rev-vdW-DF2//r2SCAN+rVV10 predicts that SiHMe3 adsorbed on dried amorphous SiO2, with strained, exposed Si and 1.4 free OH per nm² (coverage 0.69 per nm², intact) (remark: the same calculation in r2SCAN+rVV10 missed its lab check; one small patch, and a learned potential made the glass; the surface is metastable, as it has a lower form; at best metastable, as a reacted form is lower in r2SCAN+rVV10) has an E_ads (negative for stable adsorption) of -0.55 eV.